| crystal | symmetry | functional | constant-volume specific heat (Cv, 298 K) [kJ/(kg K)] |
|---|---|---|---|
| K2NiF4-type FeK2F4 | - | r²SCAN+U | 0.757 |
| Mg3SeO6 | R-3 | DFT (r2SCAN) | 0.708 |
| Cs2NaMnF6 | C2/m | r²SCAN+U | 0.487 |
| AcNaS2 | I4_1/amd, no. 141 | r²SCAN+rVV10 | 0.302 |
| Rb3BP2 | C2/c, no. 15 | r²SCAN+rVV10 | 0.405 |
| Ag2InAlO4 | P-3m1 | DFT (r2SCAN) | 0.374 |
| RbNa2BO3 | Pmmn | DFT (r2SCAN) | 0.689 |
| TlH2PO3 | Pna2_1, no. 33 | DFT (r2SCAN) | 0.348 |
| ordered Cs0.4Na0.2Li0.4I | C2/m, no. 12 | r²SCAN+rVV10 | 0.256 |
| SrZnNiF6 | P-31c | r²SCAN+U | 0.600 |
| NbCuK2Se4 | Fddd, no. 70 | r²SCAN+rVV10 | 0.345 |
| SrAl2O4 | P63 | DFT (r2SCAN) | 0.592 |
| Cr2Cs3Cl9 | P6_3/mmc, no. 194 | r²SCAN+U+rVV10 | 0.398 |
| BiBO3 | P2_1/c, no. 14 | DFT (r2SCAN) | 0.313 |
| Ga2ZnSeS3 | P1, no. 1 | DFT (r2SCAN) | 0.415 |
| AuRbBr2Cl2 | C2/c, no. 15 | r²SCAN+rVV10 | 0.279 |
| Li3BS3 | Pnma, no. 62 | DFT (r2SCAN) | 1.10 |
| GeRuS | Pmn2_1, no. 31 | DFT (r2SCAN) | 0.320 |
| SrZnNiP2O8 | P-1, no. 2 | r²SCAN+U | 0.551 |
| ordered CdTe0.75Se0.25 | Pmm2, no. 25 | r²SCAN+rVV10 | 0.213 |
| MgPd3O6 | Cmmm | DFT (r2SCAN) | 0.412 |
| Sr3LaC2N4F5 | Cm, no. 8 | DFT (r2SCAN) | 0.513 |
| YLaO3 | P2_1/m, no. 11 | DFT (r2SCAN) | 0.374 |
| CrScZnO4 | Imma, no. 74 | r²SCAN+U | 0.578 |
| Bi2Ba4O | I4mm, no. 107 | r²SCAN+rVV10 | 0.173 |
| KNaV2O6 | C2/c | DFT (r2SCAN) | 0.725 |
| Mg3P2 | P4_2/nmc, no. 137 | DFT (r2SCAN) | 0.815 |
| ZrK2Ge2O7 | C2/c, no. 15 | DFT (r2SCAN) | 0.542 |
| BaB4O7 | Pmn2_1, no. 31 | DFT (r2SCAN) | 0.535 |
| DyNa3Cl6 | P2_1/c, no. 14 | r²SCAN+rVV10 | 0.535 |
| BaSr3S4 | Cmmm | r²SCAN+rVV10 | 0.359 |
| ReBaH9 | Cmcm, no. 63 | DFT (r2SCAN) | 0.333 |